Simulation summary

Within r²SCAN, tetragonal Ga3Co2V (P4/mmm) is found to have a volume of 12.3 Å³/atom. monoclinic ordered Zn0.25Cd0.75SiAs2 (C2) was studied in GGA-PBEsol, where its volume equals 23.2 Å³/atom. cubic V4SbSe8 (F-43m) was studied in r²SCAN, where its volume equals 22.9 Å³/atom. Within DFT-LDA, triclinic zinc metatitanate (ZnTiO3) (P-1) is found to have a volume of 13.6 Å³/atom. Within PET-OMat-S (machine-learned potential), tetragonal Rh6MnW (P4/mmm) is found to have a volume of 14.1 Å³/atom. monoclinic ordered PbHf2.5Zr0.5O7 (Pm) was studied in r²SCAN, where its volume equals 14.4 Å³/atom. IrPS3Se (C2/m) was studied in HSE06+D3, where its volume equals 21.1 Å³/atom. Within PET-OMAD-S (machine-learned potential), Zn2Sn2PBi3 (C2) is found to have a volume of 30.4 Å³/atom. Within r²SCAN, tetragonal AgCaTeF (P4/nmm) is found to have a volume of 20.9 Å³/atom. monoclinic Sn2Tl3AlLa3 (Cm) was studied in r²SCAN, where its volume equals 29.7 Å³/atom. Within GGA-PBEsol, orthorhombic TiZr2GeO8 (Cmmm) is found to have a volume of 11.3 Å³/atom. Within HSE, monoclinic magnesium germanium nitride (MgGeN2) (P2_1/c) is found to have a volume of 12.3 Å³/atom. Within r²SCAN, triclinic ordered Si0.625Ge0.375N2 (P-1) is found to have a volume of 7.7 Å³/atom. Within MS2, rhombohedral GaInRh3S2 (R-3m) is found to have a volume of 16.7 Å³/atom. Within r²SCAN, Ge6SiC (Cm) is found to have a volume of 19.2 Å³/atom. Within r²SCAN, orthorhombic Y2PTe (Cmcm) is found to have a volume of 26.0 Å³/atom.